{"compound": "InGaZnO4 quenched into the amorphous state at 3 K ps⁻¹", "system": "O vacancy (charge +1; the missing O was bonded to 2 In and 1 Ga; nearest metals Ga at 1.7 Å, In at 1.9 Å, In at 2.4 Å, Zn at 3.2 Å and Zn at 3.3 Å)", "method": "HSE06 on r2SCAN geometries", "remark": "not checked against measurements; a learned potential made the glass; this form is never the stable one in HSE06", "root-mean-square width of the entire electron spin resonance spectrum arising from indium, gallium and hydrogen hyperfine interactions [mT]": 126.0, "root-mean-square width of the entire electron spin resonance spectrum arising from indium, gallium and hydrogen hyperfine interactions (neglecting the nucleus that broadens it most) [mT]": 45.8, "normalized participation ratio of the spin density (~170-atom cell)": 0.047}